DFT results

When SrCaCu4 (space group Immm) is calculated with r2SCAN, the Fermi-level density of states is 0.38 per eV per atom.
When intermetallic Hf3Mn2Ga4 (space group C2/m) is calculated with r2SCAN, the Fermi-level density of states is 0.45 per eV per atom.
When intermetallic Ca2Ru2Ga3 (space group C2/m) is calculated with r2SCAN, the Fermi-level density of states is 0.50 per eV per atom.
We ran r²SCAN+rVV10 on Zn4InSe5 (space group R3m) and found that its Fermi-level density of states is 0.099 per eV per atom.
When intermetallic Ti2Ta5Nb5 (space group C2/m) is calculated with r2SCAN, the Fermi-level density of states is 1.42 per eV per atom.
When rock-salt ErS is calculated with r2SCAN, the Fermi-level density of states is 0.41 per eV per atom.
When Ag5Zn4Al (space group P4/mmm) is calculated with r2SCAN, the Fermi-level density of states is 0.22 per eV per atom.
We ran r2SCAN on intermetallic CoNi8Rh4 (space group C2/m) and found that its Fermi-level density of states is 0.93 per eV per atom.
We ran r2SCAN on Pd16B3 (palladium boride) (space group C2/c) and found that its Fermi-level density of states is 0.33 per eV per atom.
When intermetallic Sr2MgIn4Al3 (space group P-4m2) is calculated with r2SCAN, the Fermi-level density of states is 0.22 per eV per atom.
When HfTi4Ta3N8 (hafnium titanium tantalum nitride) (space group R-3m) is calculated with r2SCAN, the Fermi-level density of states is 0.44 per eV per atom.
When intermetallic CaYAu3 (space group Cmcm) is calculated with r2SCAN, the Fermi-level density of states is 0.63 per eV per atom.
When intermetallic CaLa2Ni2Pt7 (space group R-3m) is calculated with r2SCAN, the Fermi-level density of states is 0.49 per eV per atom.
We ran r2SCAN on Pd6Cu5In (space group Cmmm) and found that its Fermi-level density of states is 0.21 per eV per atom.
We ran r2SCAN on intermetallic Mg2Au8In (space group Immm) and found that its Fermi-level density of states is 0.26 per eV per atom.
When Mg2Ag2Zn15 (space group R-3m) is calculated with r2SCAN, the Fermi-level density of states is 0.25 per eV per atom.
When LaRuGe (space group I4/mmm) is calculated with r2SCAN, the Fermi-level density of states is 0.30 per eV per atom.
When intermetallic Sc3NbNi8 (space group R3m) is calculated with r2SCAN, the Fermi-level density of states is 0.83 per eV per atom.
When intermetallic Sc12In3Al (space group P4/mmm) is calculated with r2SCAN, the Fermi-level density of states is 0.63 per eV per atom.
When YSc2Ni4Ge4 (space group Immm) is calculated with r2SCAN, the Fermi-level density of states is 0.39 per eV per atom.
We ran r2SCAN on La2TaPt4Ge3 (lanthanum tantalum platinum germanide) (space group P-4m2) and found that its Fermi-level density of states is 0.70 per eV per atom.
We ran r2SCAN on Ti2Se3 (titanium selenide) (space group C2/m) and found that its Fermi-level density of states is 0.47 per eV per atom.
When intermetallic SrIn6Sn2 (space group P-3m1) is calculated with r2SCAN, the Fermi-level density of states is 0.35 per eV per atom.
We ran r2SCAN on intermetallic ErAuSn (space group P63mc) and found that its Fermi-level density of states is 0.11 per eV per atom.